Calculated properties

Within HSE06 on r2SCAN+rVV10 geometries, GaN:In (16.7 cat%), layered hexagonal structure with the layers fixed flat (film constrained in plane to the (0001) net of the wurtzite phase, equibiaxial strain -2%, alloy modeled by one Ga40In8N48 SQS) (remark: not checked against measurements) is found to have an energy relative to the wurtzite film of 632.5 meV per formula unit.